Calculated properties

Formula  Space group  System  Theory  Result
O6PdPt2Sr  Cmmm, #65  (100) in-plane biaxial strain of +1.5%  HSE06  lowest optical phonon at the zone centre (negative if imaginary) 112.6 cm⁻¹
CuGaIr2  Fm-3m, #225  lattice parameters set to Ir2CuAl values  HSE06  lowest optical phonon at the zone centre (negative if imaginary) 134.1 cm⁻¹
Br2Mg  I-42d, #122  lattice parameters set to MgCl2 values  PBEsol  lowest optical phonon at the zone centre (negative if imaginary) 48.33 cm⁻¹; mean electronic relative permittivity 3.061; long-wavelength refractive index (mean over directions) 1.750; birefringence (extraordinary less ordinary index) -0.001
ordered GaP0.75As0.25  P3m1, #156  (11-20) in-plane biaxial strain of -1%  PBEsol  lowest optical phonon at the zone centre (negative if imaginary) 52.90 cm⁻¹
BrCl5Cs2Si  I4mm, #107  lattice parameters set to Cs2GeCl5Br values  PBEsol  lowest optical phonon at the zone centre (negative if imaginary) 45.32 cm⁻¹; mean electronic relative permittivity 2.900; long-wavelength refractive index (mean over directions) 1.703; birefringence (extraordinary less ordinary index) 0.013
AsCoO4  C2/m, #12  +2.4% biaxial strain in (100), no Poisson relaxation  rVV10  lowest optical phonon at the zone centre (negative if imaginary) 189.5 cm⁻¹
TaTe4  P4/mcc, #124  -0.8% [001] uniaxial strain  PET-OMAD-S (machine-learned potential)  lowest optical phonon at the zone centre (negative if imaginary) 67.73 cm⁻¹
CuGeAsTe  R3m  on the lattice of CuSiAsTe  PBEsol  lowest optical phonon at the zone centre (negative if imaginary) 40.27 cm⁻¹
NiTe2  Pnnm  -  BEEF-vdW  lowest optical phonon at the zone centre (negative if imaginary) 58.06 cm⁻¹
B6Ti2W  R-3m, #166  -  PBEsol  lowest optical phonon at the zone centre (negative if imaginary) 216.3 cm⁻¹
KLuSe2  P-3m1  -1% biaxial strain in the (10-10) plane  PBEsol  lowest optical phonon at the zone centre (negative if imaginary) 82.88 cm⁻¹; mean electronic relative permittivity 5.782; long-wavelength refractive index (mean over directions) 2.405
ordered K0.5Rb0.5HF2  I422, #97  pressurized to 4 GPa  r2SCAN  lowest optical phonon at the zone centre (negative if imaginary) 64.26 cm⁻¹; mean electronic relative permittivity 1.980; long-wavelength refractive index (mean over directions) 1.407; birefringence (extraordinary less ordinary index) -0.017